Simulation summary

According to r²SCAN+U and HSE06, CaFe$_{2}$O(BO$_{3}$)$_{2}$ in R32 has a static dielectric constant κ of 6.
According to r2SCAN, Na$_{3}$POS$_{3}$ in Cmc2$_{1}$ has a static dielectric constant κ of 8.
According to r2SCAN, BeO in P4$_{2}$/mnm has a static dielectric constant κ of 7. Measurements on BeO (P63mc) find a static permittivity of 6.9 (ceramic, at 1 MHz).
According to r²SCAN+U and HSE06, MnP$_{2}$O$_{8}$ in C2/c has a static dielectric constant κ of 7.
At the r2SCAN level, Sr5V3O12Br in P63/m shows a static dielectric constant κ of 11.
According to r2SCAN, low-temperature monoclinic BaBiO$_{3}$ in P2$_{1}$/c has a static dielectric constant κ of 34. Experimentally, BaBiO3 (C2/m) has a static permittivity of 30.4.
At the r²SCAN and r²SCAN+rVV10 level, W$_{2}$MoTe$_{2}$Se$_{4}$ in P3m1 shows a static dielectric constant κ of 13.
According to r²SCAN and r²SCAN+rVV10, Cs$_{2}$YbCl$_{4}$ in I4/mmm has a static dielectric constant κ of 7.
According to r2SCAN, PtGeSe in Pca2$_{1}$ has a static dielectric constant κ of 24.
At the r2SCAN level, Mg$_{2}$ScPN$_{4}$ in Pmn2$_{1}$ shows a static dielectric constant κ of 10.
At the r2SCAN level, Cu$_{2}$MgSiS$_{4}$ in I$\bar{4}$2m shows a static dielectric constant κ of 8.
At the r2SCAN level, Na$_{2}$Te$_{2}$O$_{5}$ in C2/c shows a static dielectric constant κ of 18.
According to r2SCAN, Ba$_{2}$InGaO$_{5}$ in Imma has a static dielectric constant κ of 16.
According to r²SCAN and r²SCAN+rVV10, SrLaAuSe3 in Cmcm has a static dielectric constant κ of 17.
According to r2SCAN, KH2PO2 in C2/c has a static dielectric constant κ of 4.
At the r2SCAN level, AgHg$_{2}$GaS$_{4}$ in I$\bar{4}$2m shows a static dielectric constant κ of 18.
According to r2SCAN, BaAl4As2O12 in I4/m has a static dielectric constant κ of 11.
According to r2SCAN, half-Heusler TbNiSb has a static dielectric constant κ of 20.
According to r2SCAN, Ag$_{2}$Ga$_{2}$GeO$_{6}$ in C2/m has a static dielectric constant κ of 9.
According to r²SCAN+U+rVV10 and HSE06, CsNiCl$_{3}$ in P6$_{3}$/mmc has a static dielectric constant κ of 6.
According to r2SCAN, KBe$_{2}$(BO$_{3}$)F$_{2}$ in R32 has a static dielectric constant κ of 5.
According to r2SCAN, Ca$_{3}$Sn$_{2}$O$_{7}$ in Cmc2$_{1}$ has a static dielectric constant κ of 14.
According to PBEsol+U, CuMnPdO4 in Imma has a static dielectric constant κ of 23.
At the r2SCAN level, NaH$_{2}$PO$_{4}$·H$_{2}$O in Pna2$_{1}$ shows a static dielectric constant κ of 5.
According to r²SCAN and r²SCAN+rVV10, Ag2CuTaTe4 in P-42m has a static dielectric constant κ of 8.
At the r²SCAN and r²SCAN+rVV10 level, PbSb2Te4 in R-3m shows a static dielectric constant κ of 156.
According to r2SCAN, AgScSnS$_{4}$ in Imma has a static dielectric constant κ of 15.
According to r²SCAN and r²SCAN+rVV10, Cs2AgInCl6 double perovskite has a static dielectric constant κ of 8.
According to r²SCAN and r²SCAN+rVV10, Ba$_{3}$Sn$_{2}$P$_{4}$ in P2$_{1}$/c has a static dielectric constant κ of 17.
According to r2SCAN, Ca$_{5}$Zr$_{3}$F$_{22}$ in P2$_{1}$2$_{1}$2 has a static dielectric constant κ of 11.
At the r2SCAN level, YCrO$_{4}$F in C2/m shows a static dielectric constant κ of 8.
At the r²SCAN and r²SCAN+rVV10 level, Na(CH$_{4}$ON$_{2}$)Cl·H$_{2}$O in C2 shows a static dielectric constant κ of 4.